Calculated properties

At the transition-state theory on ωB97M-V//r2SCAN+rVV10 level, the reaction Ru(PhEt)(Et-chd) → Ru(PhEt)* + Et-chd (Ru(PhEt)(Et-chd) = (1-ethyl-1,4-cyclohexadiene)(ethylbenzene)ruthenium) at a full inhibitor layer of acetic acid (bound by AcOH + NH2* → C2H3O2* + NH3; 4.3 per nm²) on amorphous Si3N4 with 4.3×10¹⁴ cm⁻² NH2 and 4.3×10¹⁴ cm⁻² NH (surface cell area 1.16 nm², p = 10 Pa) (remark: not checked against measurements; crowded by its periodic images; from a constrained structure, not a true saddle; its edge-sharing tetrahedra may be unusually reactive; one patch of a glass that a learned potential made; the products lie above the transition state; the slab has a lower form; with estimated vibrations) shows a base-10 logarithm of the unimolecular rate constant from the adsorbed state in s⁻¹ at 250 °C of -9.9. At the transition-state theory on optB88-vdW//r2SCAN+rVV10 level, the reaction HfCp(OMe)3 → Hf(C5H5)(OMe)2* + OMe* (HfCp(OMe)3 = (cyclopentadienyl)trimethoxohafnium) on amorphous WO3 slab with a surface OH density of 4.1 per nm², modeling the native oxide on tungsten (surface cell area 1.46 nm², p = 10 Pa) (remark: r2SCAN+rVV10 missed its lab check on sticking probabilities; a lower path may exist; a structure isn't fully relaxed; one patch of a glass that a learned potential made; other bonds change too; the adsorbed molecule has a nearly broken bond; with estimated vibrations) shows a base-10 logarithm of the unimolecular rate constant from the adsorbed state in s⁻¹ at 250 °C of 8.7. According to transition-state theory on HSE06-D3(BJ)//r2SCAN+rVV10, the reaction O-H* + MoO2Cl2 → O-MoO2Cl* + HCl at a full inhibitor layer of butyltrihydroxysilane (bound by Si(nBu)(OH)3 + H* → SiC4H11O2* + H2O; 2.8 per nm²) on amorphous SiO2 surface with an OH density of 4.1 nm⁻² (surface cell area 1.45 nm², p = 10 Pa) (remark: not checked against measurements; an unconfirmed saddle; one patch of a glass that a learned potential made; the slab has a lower form; with estimated vibrations) has a base-10 logarithm of the unimolecular rate constant from the adsorbed state in s⁻¹ at 400 °C of 3.7. According to transition-state theory on rev-vdW-DF2//r2SCAN+rVV10, the reaction O-[C4H12NSi]* + HfCp(OMe)3 → O-Hf(C5H5)(OMe)2* + [C4H12NSi]OMe (HfCp(OMe)3 = (cyclopentadienyl)trimethoxohafnium) at a full inhibitor layer of bis(dimethylamino)dimethylsilane (bound by SiMe2(NMe2)2 + H* → SiC4H12N* + C2H7N; 1.7 per nm²), less one molecule per cell, on amorphous HfO2 with 6.7 OH per nm² (1.19 nm² cell, gas at 10 Pa) (remark: not checked against measurements; one patch of a glass that a learned potential made; with estimated vibrations) has a base-10 logarithm of the unimolecular rate constant from the adsorbed state in s⁻¹ at 250 °C of -4.6. According to transition-state theory on HSE06-D3(BJ)//r2SCAN+rVV10, the reaction Ru(acac)2(CO)2 → Ru(acac)2(CO)* + CO (Ru(acac)2(CO)2 = bis(acetylacetonato)dicarbonylruthenium) on Cu2O(100) with a bridging OH density of 5.6 nm⁻², as a model of the native oxide on Cu (surface cell area 1.43 nm², p = 10 Pa) (remark: r2SCAN+rVV10 missed its lab check on sticking probabilities; with estimated vibrations) has a base-10 logarithm of the unimolecular rate constant from the adsorbed state in s⁻¹ at 250 °C of -4.6. According to transition-state theory on optB88-vdW//r2SCAN+rVV10, the reaction Mo(PhEt)2 → Mo(PhEt)* + PhEt* (Mo(PhEt)2 = bis(ethylbenzene)molybdenum) at a full inhibitor layer of acetylacetone (enol) (bound by Hacac → C5H7O2* + ½ H2; 3.3 per nm²), less one molecule per cell, on bare Mo(110) (1.54 nm² cell, gas at 10 Pa) (remark: not checked against measurements; from a constrained structure, not a true saddle; the top may be a constrained point on the way into the layer; with estimated vibrations) has a base-10 logarithm of the unimolecular rate constant from the adsorbed state in s⁻¹ at 250 °C of -15.3. According to transition-state theory on optB88-vdW//r2SCAN+rVV10, the reaction [C5H7O2]* + TiCl4 → Cl* + [C5H7O2]TiCl3* at a full inhibitor layer of acetylacetone (enol) (bound by Hacac → C5H7O2* + ½ H2; 3.4 per nm²), less one molecule per cell, on clean TiN(100) (surface cell area 1.78 nm², p = 10 Pa) (remark: not checked against measurements; from a constrained structure, not a true saddle; the adsorbed precursor is ionized, so this holds only at about one per cell; with estimated vibrations) has a base-10 logarithm of the unimolecular rate constant from the adsorbed state in s⁻¹ at 250 °C of 9.1. At the transition-state theory on rev-vdW-DF2//r2SCAN+rVV10 level, the reaction [CHO2]* + HfCp(NMe2)3 → NMe2* + [CHO2]Hf(C5H5)(NMe2)2* (HfCp(NMe2)3 = (cyclopentadienyl)tris(dimethylamido)hafnium) at a full inhibitor layer of HCOOH (bound by HCOOH → CHO2* + ½ H2; 7.6 per nm²), less one molecule per cell, on bare Ru(0001) (1.57 nm² cell, gas at 10 Pa) (remark: not checked against measurements; with estimated vibrations) shows a base-10 logarithm of the unimolecular rate constant from the adsorbed state in s⁻¹ at 250 °C of -14.1. According to transition-state theory on HSE06-D3(BJ)//r2SCAN+rVV10, the reaction O-[C4H12NSi]* + WF6 → O-WF5* + [C4H12NSi]F at a full inhibitor layer of bis(dimethylamino)dimethylsilane (bound by SiMe2(NMe2)2 + H* → SiC4H12N* + C2H7N; 1.8 per nm²), less one molecule per cell, on amorphous Al2O3 surface with an OH density of 7.2 nm⁻² (surface cell area 1.11 nm², p = 10 Pa) (remark: not checked against measurements; an unconfirmed saddle; one patch of a glass that a learned potential made; other bonds change too; the slab has a lower form; with estimated vibrations) has a base-10 logarithm of the unimolecular rate constant from the adsorbed state in s⁻¹ at 400 °C of 5.5. According to transition-state theory on optB88-vdW//r2SCAN+rVV10, the reaction [C2H3O2]* + HfCpCl3 → Cl* + [C2H3O2]Hf(C5H5)Cl2* (HfCpCl3 = trichloro(cyclopentadienyl)hafnium) at a full inhibitor layer of acetic acid (bound by AcOH → C2H3O2* + ½ H2; 7.4 per nm²) on W(110) (clean surface) (surface cell area 1.48 nm², p = 10 Pa) (remark: not checked against measurements; from a constrained structure, not a true saddle; with estimated vibrations) has a base-10 logarithm of the unimolecular rate constant from the adsorbed state in s⁻¹ at 250 °C of -33.2. At the transition-state theory on optB88-vdW//r2SCAN+rVV10 level, the reaction [C2H3O2]* + Hf(NEtMe)4 → NEtMe* + [C2H3O2]Hf(NEtMe)3* (Hf(NEtMe)4 = tetrakis(ethylmethylamido)hafnium) at a full inhibitor layer of acetic acid (bound by AcOH → C2H3O2* + ½ H2; 6.7 per nm²), less one molecule per cell, on bare Cu(111) (1.48 nm² cell, gas at 10 Pa) (remark: not checked against measurements; an unconfirmed saddle; with estimated vibrations) shows a base-10 logarithm of the unimolecular rate constant from the adsorbed state in s⁻¹ at 250 °C of -2.5. At the transition-state theory on ωB97M-V//r2SCAN+rVV10 level, the reaction AcOH → C2H4O2* (in which the surface's Si-Si bond parts; AcOH = acetic acid) on H-terminated Si(100)-(2×1), one H per surface dimer atom (surface cell area 1.18 nm², p = 10 Pa) (remark: r2SCAN+rVV10 missed its lab check on sticking probabilities; with estimated vibrations) shows a base-10 logarithm of the unimolecular rate constant from the adsorbed state in s⁻¹ at 250 °C of -4.1. According to transition-state theory on rev-vdW-DF2//r2SCAN+rVV10, the reaction Mo(CO)5* + H2 → Mo(CO)4(H2)* + CO on hydroxylated monoclinic ZrO2(-111), with 4.5 bridging OH per nm², carrying the product of Mo(CO)6 → Mo(CO)5* + CO (surface cell area 1.33 nm², p = 10 Pa) (remark: not checked against measurements; the ligand could probably leave far faster unaided) has a base-10 logarithm of the unimolecular rate constant from the adsorbed state in s⁻¹ at 250 °C of 2.7. At the transition-state theory on rev-vdW-DF2//r2SCAN+rVV10 level, the reaction MoCl5 → MoCl4* + Cl* at a full inhibitor layer of aniline (bound by aniline + OH* → C6H6N* + H2O; 2.7 per nm²) on amorphous TiO2 surface with an OH density of 4.1 nm⁻² (surface cell area 1.46 nm², p = 10 Pa) (remark: not checked against measurements; its electronic state is in doubt; one patch of a glass that a learned potential made; with estimated vibrations) shows a base-10 logarithm of the unimolecular rate constant from the adsorbed state in s⁻¹ at 400 °C of 9.9.